DFT results

Within MS-PBEl, tetragonal Ba2Mo2PO5 (P4/mmm, no. 123) is found to have an average DOS within approximately ±0.2 eV of the Fermi level of 0.261 states/eV per atom.
Within PBEsol, InNi4Ga3 (R-3m) (+4.5% uniaxial strain along [11-20], other dimensions held) is found to have an average DOS within approximately ±0.2 eV of the Fermi level of 0.462 states/eV per atom, an E_strain of 17.65 meV per atom and a uniaxial normal stress (compression negative) of 9.448 GPa.
Within optB86b-vdW, hexagonal W2TiO6 (tungsten titanium oxide) (P-6m2, no. 187) is found to have an average DOS within approximately ±0.2 eV of the Fermi level of 0.213 states/eV per atom.
trigonal Co2AlSi2 (cobalt aluminum silicide) (P-3m1, no. 164) ((0001) in-plane biaxial strain of -3%) was studied in revTPSS, where its average DOS within approximately ±0.2 eV of the Fermi level equals 0.260 states/eV per atom.